Crystal & Symmetry & Functional & Result \\
\hline
CaRuSi3 (calcium ruthenium silicide) & I4mm & r2SCAN & mean Bader charge (Ca) 1.38 e; mean Bader charge (Ru) -1.54 e; mean Bader charge (Si) 0.05 e \\
CaLa3Co2O8 (calcium lanthanum cobalt oxide) & Cm & r²SCAN+U & mean Bader charge (Ca) 1.59 e; mean Bader charge (La) 2.10 e; mean Bader charge (Co) 1.44 e; mean Bader charge (O) -1.35 e \\
Li-Cd-Ga compound Li8CdGa2 & R-3m & r2SCAN & mean Bader charge (Li) 0.84 e; mean Bader charge (Cd) -2.36 e; mean Bader charge (Ga) -2.18 e \\
Ni7Pt & Fm-3m & r2SCAN & mean Bader charge (Ni) 0.10 e; mean Bader charge (Pt) -0.71 e \\
MnPdAs (manganese palladium arsenide) & P21/m & r2SCAN & mean Bader charge (Mn) 0.76 e; mean Bader charge (Pd) -0.27 e; mean Bader charge (As) -0.49 e \\
SrTe3 (strontium telluride) & P4/mmm & r²SCAN+rVV10 & mean Bader charge (Sr) 1.47 e; mean Bader charge (Te) -0.49 e \\
CsLiCeBr5 (cesium lithium cerium bromide) & C2/c & r²SCAN+U & mean Bader charge (Cs) 0.87 e; mean Bader charge (Li) 0.91 e; mean Bader charge (Ce) 2.01 e; mean Bader charge (Br) -0.76 e \\
VTe2 (vanadium telluride) & P63/mmc & r²SCAN+rVV10 & mean Bader charge (V) 1.13 e; mean Bader charge (Te) -0.56 e \\
Ta3NbFe8 & R3m & r2SCAN & mean Bader charge (Ta) 0.81 e; mean Bader charge (Nb) 0.85 e; mean Bader charge (Fe) -0.41 e \\
Sr-Pt-Al compound SrPt5Al2 & Immm & r2SCAN & mean Bader charge (Sr) 1.44 e; mean Bader charge (Pt) -1.14 e; mean Bader charge (Al) 2.13 e \\
PbPdF5 (lead palladium fluoride) & C2/c & r2SCAN & mean Bader charge (Pb) 1.66 e; mean Bader charge (Pd) 1.59 e; mean Bader charge (F) -0.65 e \\
α-MgPd3 & I4/mmm & r2SCAN & mean Bader charge (Mg) 1.62 e; mean Bader charge (Pd) -0.54 e \\
Pb2CdBr6 (lead cadmium bromide) & P-3 & r²SCAN+rVV10 & mean Bader charge (Pb) 1.21 e; mean Bader charge (Cd) 1.09 e; mean Bader charge (Br) -0.58 e \\
BaCo2S3 (barium cobalt sulfide) & Cmcm & r2SCAN & mean Bader charge (Ba) 1.56 e; mean Bader charge (Co) 0.78 e; mean Bader charge (S) -1.04 e \\
ScPtP (scandium platinum phosphide) & P-6m2 & r2SCAN & mean Bader charge (Sc) 1.72 e; mean Bader charge (Pt) -1.14 e; mean Bader charge (P) -0.58 e \\
C20H22F4I2N4O2 & P-1 & r²SCAN+rVV10 & mean Bader charge (C) 0.42 e; mean Bader charge (H) 0.08 e; mean Bader charge (O) -1.26 e; mean Bader charge (N) -1.31 e; mean Bader charge (I) 0.17 e; mean Bader charge (F) -0.68 e \\